According to rev-vdW-DF2, nitrogen in No. 2 (at 1 GPa) has a longest N–X distance (X = first-shell neighbor) of 1.108 Å and a volume strain ε<sub>V</sub> of -15.75 %.